Calculated properties

Al2O3/GaN(0001) interface, Ga atom (bonded to 1 O at 1.85 Å and 2 N at 1.90 to 1.91 Å; 2.3 Å from the defect's centre; 0.6 Å into the GaN from the interface at the Ga face (0001) of GaN) at an N vacancy with added F (charge +2; 1.3 Å into the GaN from the interface at the Ga face (0001) of GaN) in a stack | r2SCAN ΔSCF on HSE06 geometries (remark: atoms' shifts narrowly missed their lab check; one small model of the interface; the glass has partly ordered) | ΔBE (Ga 2p, same atom, with defect minus without): 1.56 eV
amorphous InGaZnO_x (In/Ga/Zn molar ratio 2/1/3), In atom (neighbours O at 2.14, 2.17, 2.20, 2.23, 2.23 and 2.26 Å; nearest metal Zn at 2.98 Å), defect-free, melt-quenched sample 3 | r2SCAN meta-GGA (remark: not checked against measurements; a learned potential made the glass) | ΔEB(In 1s, initial state) with respect to the pristine-film In average: -0.03 eV
hexagonal La2O3 (P-3m1), Y on La's site next to Zr on La's site, charge 0, spin 1/2, about Cs symmetry, nucleus: Y with 6 O at 2.25 to 2.41 Å, part of the defect, 3.95 Å from the atom with the most spin | HSE06 hybrid DFT (remark: this charge is never the stable one) | integrated spin magnetization in the atom's Voronoi volume: 0.004 electrons | s-projected spin magnetization within the atom's PAW sphere: 0.001 electrons | net p-electron spin within the atom's projector augmented-wave sphere: 0.002 electrons | Nd↑ − Nd↓ in the atom's PAW sphere: 0.004 electrons | f-electron spin density integrated over the atomic PAW sphere: 0.001 electrons
SiO2/GaN(1-100) interface with a nearby nitrogen vacancy, depth in GaN = 0.5 Å, relative to interface 1 | HSE06 hybrid DFT (remark: one site in one model; a metastable level; includes a wider rearrangement of the stack; this method missed its lab check) | thermodynamic charge transition level ε(+2/+1) referenced to the GaN valence band maximum: 1.34 eV
product-side complex on the gas-phase ligand-exchange pathway from SiF2(CH3)2 + Al(CH3)3 to SiF(CH3)3 + Al(CH3)2F, spin multiplicity 1 | r2SCAN-D4//ωB97X-D3(BJ) (remark: not checked against measurements) | H − H(separated reactants) at 298 K: -111.2 kJ/mol
reaction MoCp2Cl2* → MoCpCl2* + (Cp)* on Mo(110) precovered with 9.1 CO per nm², lateral cell area: 1.75 nm² | r2SCAN+rVV10//rev-vdW-DF2 (remark: the same calculation in rev-vdW-DF2 missed its lab check on clean surfaces' barriers; the barrier may be far too high, as the path may not begin at the reactant's lowest pose; any barrier to entering the layer is left out; no saddle, and the path may rise further) | E_max of the proposed path vs. gas-phase reactant: -1.28 eV
surface-hydroxylated α-Al2O3(0001) with bridge-bonded OH at an areal density of 15.3 nm⁻², band of the antisymmetric deformation of CH3 bonded to Al (4 modes per cell) at the reacting site after the step O-SiMe3* + AlMe3 → O-AlMe2* + SiMe4 (earlier: SiMe3(NMe2) binds at O-H and loses NMe2 as HNMe2), A_cell = 1.4 nm² | r2SCAN+rVV10 (remark: such values missed their lab check in r2SCAN+rVV10; the product may have lower forms) | intensity-weighted ⟨ν̃_harm⟩: 1466 cm⁻¹ | harmonic wavenumber with deuterium substituted for hydrogen: 1058 cm⁻¹
polar orthorhombic HfO2 (Pca21), defect pair of zirconium at the hafnium position and nitrogen at the oxygen position (Zr_Hf–N_O), charge 0, spin 1/2, on the O site with 3 Hf at a mean 2.10 Å, about C1 symmetry, nucleus: Zr with 6 O at 2.04 to 2.24 Å and 1 N at 2.19 Å, part of the defect, 2.19 Å from the atom with the most spin | HSE06 hybrid DFT (remark: the isotropic part is numerically unsure by about 3 MHz; the electron may be partly the host's own; the isotropic part lacks core polarization) | isotropic component of the ⁹¹Zr hyperfine tensor: 9.10 MHz